First-principles data

compound & symmetry & case & functional & theoretical smallest direct gap [eV] \\
\hline
TlCdAsBr$_6$ & P312 & (11-20) surface plane, 6.9 Å thick & HISS+SOC & 4.059 \\
Ba$_2$PdSe & R-3m & (11-20) surface plane, 6.8 Å thick & r²SCAN & 0.597 \\